Simulation summary

When a vacancy of C next to a vacancy of C in 4H-SiC (P63mc) (on the quasi-cubic site of C and the quasi-cubic site of C, net spin 1 μB at charge +1 and 0 μB at charge 0) is calculated with HSE06 (remark: such values missed their lab check), the emission FWHM at 0 K for electron capture in charge state +1 is 0.40 eV and the emission linewidth at 0 K for hole capture by the 0 charge state is 0.39 eV.
We ran HSE06 on substitutional molybdenum on the hafnium site in m-hafnium oxide (net spin moment: 2 μB for charge -2, 1 μB for charge -3) (remark: one charge is never the lowest (negative U); the host also self-traps holes; such values missed their lab check) and found that its emission linewidth at 0 K for hole capture by the -3 charge state is 0.46 eV.
When the vacancy–germanium complex (V_N–Ge_Si) in beta-silicon nitride (No. 176) (N site, CN = 3 (Si), d_avg = 1.74 Å, M = 1 μB (q = -2), 0 μB (q = -3), metastable at q = -3) is calculated with DD-r2SCAN (remark: such values missed their lab check), the emission linewidth at 0 K for hole capture by the -3 charge state is 0.57 eV.